MgMnCr₄Se₈ [I4̄m2], substitutional Ti on the Cr site, 1 in 8; SCAN+rVV10; total magnetic moment per cell 32 μ_B; maximum local spin moment 4.355 μ_B
In₂STe₂ [Fdd2], neutral interstitial S, 30-atom cell; GGA-PBEsol; largest displacement of a host atom 1.009 Å
chalcopyrite CuGaS2 [I-42d], Ti substituting for Ga, 25% Ti; r²SCAN (remark: doubtful); calculated largest Eg near the Fermi energy 0.361 eV [measured: undoped CuGaS2 (I-42d): band gap 2.43 eV]
Tl₂CO₃ (thallium carbonate) [C2/m], neutral missing Tl atom (4-fold site), 36-atom cell, from the pure elements; r²SCAN; formation energy E_f 2.54 eV
Li7TaO6 [R3], Zn substituting for Li (site 2 of 3), 1 in 14; HSE; unit cell dimension a 5.586 Å; lattice parameter c 15.07 Å; ⟨dNN⟩ (dopant site, 4-fold coordination) 2.158 Å; change in cell volume per atom 4.907 %
Ni3Sb [Pm-3n], Pb substituting for Sb, 1 in 8; HSE; electronic density of states near the Fermi level (within about 0.4 eV) 0.591 states/eV per atom
Sr2NbN3 [C2/c], (001) surface, 6.2 Å film; r²SCAN; E_surf 0.97 J/m2
CaLaSe₂ [I4₁/amd], substitutional Br on the Se site, 1 in 16; GGA-PBEsol; substitutional energy 0.97 eV
K₂TiBr₄I₂(001) surface [C2/m], 18.7 Å film; HSE12; calculated band gap 2.80 eV
Ti₂MoAu [Fm3̄m], neutral missing Ti atom, 32-atom cell, from the pure elements; HSE (remark: doubtful: it includes the strain energy of another functional's geometry); formation energy E_f 2.79 eV
LaYInGa [P4mm], neutral La-on-Y antisite, 32-atom cell; HSE; electronic density of states near the Fermi level (within about 0.4 eV) 0.444 states/eV per atom
CaAgAu3P2 [Amm2]; GGA-PBEsol; electronic density of states near the Fermi level (within about 0.4 eV) 0.203 states/eV per atom
Ga₂SSe₂(010) surface [Cm], 11.3 Å film; HSE; E_surf 0.26 J/m2
ordered ZnSe₀.₂₅S₀.₇₅ [Cm]; r²SCAN; average volume per atom 20.2 Å³/atom
Zn₂HgS₃ [Cmc2₁]; GGA-PBEsol; average volume per atom 21.0 Å³/atom
ZrGe [Pnma], (110) surface, 6.8 Å film; optB86b-vdW; calculated band gap 0.00 eV [measured: bulk ZrGe (Pnma): band gap 0 eV (metallic, no gap)]
Ru₃Rh₃Co₂(112̄0) surface [R3̄m], 6.6 Å film; GGA-PBEsol; WF 4.54 eV
Sc₄GeTe₃ [Cmmm], substitutional In on the Ge site, 1 in 4; HSE; electronic density of states near the Fermi level (within about 0.4 eV) 0.361 states/eV per atom
HfTaSe [P4/nmm], substitutional Nb on the Ta site, 1 in 8; MS-B86bl (remark: doubtful: it includes the strain energy of another functional's geometry); substitutional energy -0.12 eV
In₃AsS₂(010) surface [Immm], 11.1 Å film; LDA (remark: doubtful); electronic density of states near the Fermi level (within about 0.2 eV) 0.207 states/eV per atom
Ag₂TeI₆ [P3̄1m], freestanding sheet, 1 layer; r2SCAN+D3(BJ); cleavage energy Ecl 0.21 J/m2
Mg2TiGa [P4/mmm], neutral Ga-on-Mg antisite, 32-atom cell; r²SCAN; electronic density of states near the Fermi level (within about 0.4 eV) 0.500 states/eV per atom
Sn₃SiSe₆O₂ [C222]; r²SCAN; mean nearest-neighbour distance of Se 2.503 Å
Sr₅CaZn₆(010) surface [Cmmm], 8.0 Å film; OFR2 (remark: doubtful: it includes the strain energy of another functional's geometry); E_surf 0.62 J/m2